DFT results

| compound | case | functional | remark | C_Q(¹⁷O) [MHz] |
|---|---|---|---|---|
| InGaZnO4 in the amorphous state | O atom (bonded to 1 In, 2 Ga and 1 Zn; 2.90 Å from the defect) at an O vacancy holding one H (charge +1; as H on metal; the missing O was bonded to 2 Ga and 1 Zn; nearest metals Ga at 1.8 Å, Zn at 1.8 Å, Ga at 2.9 Å, Zn at 3.8 Å and Ga at 3.9 Å) | LAK on r2SCAN geometries | such values missed their lab check; a learned potential made the glass | 3.10 |